stannite Cu2ZnSiTe4 in I-42m by r2SCAN+rVV10 -> mass density 5.80 g/cm3, decomposition energy ΔE$_d$ (compound minus competing phases) 11 meV/atom, cohesive energy 3.30 eV per atom [observed: density = 5.77 g/cm³ (stannite, 300 K, X-ray)]
AgCdZn$_2$ in Cmcm, No. 63 by DFT (r2SCAN) -> mass density 8.80 g/cm3, decomposition energy ΔE$_d$ (compound minus competing phases) 46 meV/atom, cohesive energy 1.72 eV per atom, electronic density of states at the Fermi level N(E$_F$) 0.22 per eV per atom
AgAuGaAlTe$_4$ in I$\bar{4}$, No. 82 by DFT (r2SCAN) -> mass density 6.23 g/cm3, cohesive energy 3.04 eV per atom
scheelite LiLuF$_4$ by DFT (r2SCAN) -> mass density 6.24 g/cm3, decomposition energy ΔE$_d$ (compound minus competing phases) -23 meV/atom, cohesive energy 5.58 eV per atom [observed: density = 6.19 g/cm³ (scheelite, single crystal)]
LiCuAl$_4$ in P4/mmm, No. 123 by DFT (r2SCAN) -> mass density 3.23 g/cm3, decomposition energy ΔE$_d$ (compound minus competing phases) 18 meV/atom, cohesive energy 3.47 eV per atom, electronic density of states at the Fermi level N(E$_F$) 0.25 per eV per atom
Gd$_5$Ru$_2$O$_{12}$ in C2/m, No. 12 by DFT (r2SCAN) -> mass density 7.59 g/cm3, decomposition energy ΔE$_d$ (compound minus competing phases) -27 meV/atom, cohesive energy 6.44 eV per atom
LiTiAl2 in I4/mmm by DFT (r2SCAN) -> mass density 2.83 g/cm3, decomposition energy ΔE$_d$ (compound minus competing phases) 209 meV/atom, cohesive energy 3.50 eV per atom, electronic density of states at the Fermi level N(E$_F$) 0.51 per eV per atom
NdPO$_4$ in I4$_1$/amd, No. 141 by r2SCAN+rVV10 -> mass density 5.10 g/cm3, decomposition energy ΔE$_d$ (compound minus competing phases) 29 meV/atom [observed: NdPO4 (monazite, P21/c): density = 5.43 g/cm³ (natural mineral, calculated from cell)]
SrPa$_2$B$_2$O$_8$ in R$\bar{3}$m, No. 166 by r2SCAN+rVV10 -> mass density 8.47 g/cm3, decomposition energy ΔE$_d$ (compound minus competing phases) 200 meV/atom, cohesive energy 7.10 eV per atom
PbBi2S4 in R-3m, no spin by DFT (r2SCAN) -> mass density 6.61 g/cm3, cohesive energy 3.20 eV per atom [observed: PbBi2S4 (galenabismuthite, Pnma): density = 7.04 g/cm³ (298 K, specific gravity)]
Cs$_2$Cd$_5$SnSe$_8$ in C2/c, No. 15 by r2SCAN+rVV10 -> mass density 5.12 g/cm3, decomposition energy ΔE$_d$ (compound minus competing phases) 0 meV/atom, cohesive energy 2.96 eV per atom
triclinic BiTaO$_4$ by r2SCAN+rVV10 -> mass density 9.36 g/cm3, decomposition energy ΔE$_d$ (compound minus competing phases) 5 meV/atom, cohesive energy 6.15 eV per atom [observed: BiTaO4 (phase not stated): density = 9.149 g/cm³ (from XRD lattice parameters)]
MnCu7 in C2/m by DFT (r2SCAN) -> mass density 8.77 g/cm3, decomposition energy ΔE$_d$ (compound minus competing phases) 6 meV/atom, cohesive energy 3.83 eV per atom, electronic density of states at the Fermi level N(E$_F$) 0.32 per eV per atom
ZnGeN$_2$ in P$\bar{4}$m2, No. 115 by DFT (r2SCAN) -> mass density 6.11 g/cm3, decomposition energy ΔE$_d$ (compound minus competing phases) 50 meV/atom, cohesive energy 4.02 eV per atom
1T-VSe$_2$ in P$\bar{3}$m1, No. 164 by r2SCAN+rVV10 -> mass density 5.61 g/cm3, decomposition energy ΔE$_d$ (compound minus competing phases) 12 meV/atom, cohesive energy 4.28 eV per atom, electronic density of states at the Fermi level N(E$_F$) 0.46 per eV per atom
TlBiSe$_2$ in R$\bar{3}$m, No. 166 by r2SCAN+rVV10 -> mass density 8.05 g/cm3, decomposition energy ΔE$_d$ (compound minus competing phases) -48 meV/atom, cohesive energy 3.08 eV per atom
La$_3$Bi in Pm$\bar{3}$m, No. 221 by DFT (r2SCAN) -> mass density 7.98 g/cm3, decomposition energy ΔE$_d$ (compound minus competing phases) 80 meV/atom, cohesive energy 4.13 eV per atom, electronic density of states at the Fermi level N(E$_F$) 1.23 per eV per atom
Sc3Os4Sn in Im-3m by SCAN -> mass density 13.01 g/cm3, electronic density of states at the Fermi level N(E$_F$) 0.83 per eV per atom
Ca$_2$ZrNbO$_6$ in P2$_1$/c, No. 14 by r2SCAN+rVV10 -> mass density 4.79 g/cm3, decomposition energy ΔE$_d$ (compound minus competing phases) 54 meV/atom, cohesive energy 6.79 eV per atom, electronic density of states at the Fermi level N(E$_F$) 0.09 per eV per atom
Rb$_6$TlMnO$_6$ in P2$_1$, No. 4 by r2SCAN+U -> mass density 4.76 g/cm3
CaWN$_2$ in R3m, No. 160 by DFT (r2SCAN) -> mass density 9.22 g/cm3, decomposition energy ΔE$_d$ (compound minus competing phases) 66 meV/atom, cohesive energy 5.93 eV per atom
ordered AgInTe$_{1.5}$Se$_{0.5}$ in C2, No. 5 by r2SCAN+rVV10 -> mass density 5.90 g/cm3, decomposition energy ΔE$_d$ (compound minus competing phases) 6 meV/atom, cohesive energy 3.09 eV per atom
Cu4SiAsSe4 in I-4 by DFT (r2SCAN) -> mass density 5.50 g/cm3, decomposition energy ΔE$_d$ (compound minus competing phases) 87 meV/atom, cohesive energy 3.53 eV per atom, electronic density of states at the Fermi level N(E$_F$) 0.59 per eV per atom
TbIrGe in Pnma, No. 62 by DFT (r2SCAN) -> mass density 12.51 g/cm3, decomposition energy ΔE$_d$ (compound minus competing phases) -31 meV/atom, electronic density of states at the Fermi level N(E$_F$) 0.33 per eV per atom